First-principles data

We ran r2SCAN with half a core hole on an O atom (neighbours Zn at 1.97 Å (which has 4 O), Zn at 2.02 Å (4 O), In at 2.15 Å (5 O), In at 2.32 Å (5 O)) in a-In-Zn-O (cation ratio In:Zn = 1:1) (defect-free, quenched sample 5, 1 eV broadening, energy scale calibrated to ZnO's measured peak) (remark: not checked against measurements; a learned potential made the glass) and found that its peak absorption cross section at the oxygen K edge (1st peak out of 4) is 0.97 Mb, its σ_peak (O K-edge, 2nd of 4 peaks) is 0.97 Mb, its σ_peak (O K-edge XAS, peak 3 of 4) is 1.11 Mb and its O K-edge absorption cross section at the 4th of 4 peaks is 0.65 Mb.